1. 3R-MoS2, atomically thin sheet, N = 2 layers: non-SCC DFTB+LJ (tight binding) effective mass of electrons 0.57 m_e
2. rutile TiO2, Ta_Ti, 12.5% Ta-doped, under -1% (001) epitaxial strain: HSE06 (remark: doubtful) total spin moment per cell 0.500 Bohr magnetons, largest on-site spin moment 0.102 Bohr magnetons
3. Mo2Pt3Au3 (No. 99): PBE average volume per atom 16.5 Å³/atom
4. Sb3AsTa4O16 (No. 3): PBE average volume per atom 14.0 Å³/atom
5. HfTi2MoN4 (No. 156), Nb_Hf, 1 in every 4 substituted: PET-OMat-S (machine-learned potential) substitution energy 1.03 eV
6. CuPt-ordered InAlP2 (R3m): PBEsol a-axis lattice constant 4.009 Å, unit cell dimension c 19.65 Å
7. HfZrV2H8 (No. 166): PET-OMat-S (machine-learned potential) (remark: doubtful: the cell and its end members may not have kept one structure) mixing enthalpy with respect to R-3m ZrVH4 and R-3m HfVH4 -0.067 meV per atom
8. (100) Co4Pd3 surface (No. 12), 15.6 Å thick film: optB86b-vdW computed electronic band gap 0.00 eV
9. (11-20) Al5PAs4 surface (No. 160), 6.0 Å thick film: MS2 IP 5.61 eV
10. 1T-HfS2 (P-3m1): PBE+D3(BJ) effective mass of electrons 0.56 m_e
11. MgGeN2 (R3m), O substituting for N (next to 1 Ge), 1 in 32: PBE+D3(BJ) computed energy gap between occupied and unoccupied states 0.000 eV
12. Li3PS4 (I-42m), (100) surface, 8.3 Å film: PBEsol IP 5.75 eV
13. TaSiC2 (No. 186): PBE a-axis lattice constant 3.216 Å, unit cell dimension c 11.14 Å
14. (11-20) CoCu2 surface (No. 164), 3.7 Å thick film: PBEsol average distance from each atom to its closest neighbor 2.377 Å, slab thickness between the outermost nuclei 2.449 Å, shortest interatomic distance 2.146 Å
15. A-type Y2O3 (P-3m1), (0001) surface, 11.6 Å film: LDA (VWN) (remark: doubtful: it includes the strain energy of another functional's geometry) surface formation energy 1.12 J m⁻²; vs observed: Y2O3 (cubic, Ia-3): mean surface energy 1.66 J/m² (surface enthalpy)
16. (11-20) MgZnO2 surface (No. 166), 9.0 Å thick film: PBE IP 4.78 eV